DFT results

According to r2SCAN meta-GGA, a neutral antimony self-interstitial (Sb_i) in ordered SrPd2P1.5Sb0.5 (space group P-4m2, #115) (30 atoms per supercell) has a greatest distance moved by any host atom of 3.072 angstrom.